Calculated properties

- Si(100) (2×1) dimer surface, one OH and one H per dimer, OH on the same-side atom of successive dimers, reaction O-H* + O-Si(SiCl3)Cl2* → (O)2Si(SiCl3)Cl* + HCl (later ligand exchange; following O-H* + Si2Cl6 → O-Si(SiCl3)Cl2* + HCl; the grafted Si is bonded to one O of the surface; SiCl3 = trichlorosilyl), cell cross-section 1.18 nm² parallel to the surface: r2SCAN+rVV10 (remark: may be largely strain) ZPE contribution to the reaction energy, taken to the separated products -0.11 eV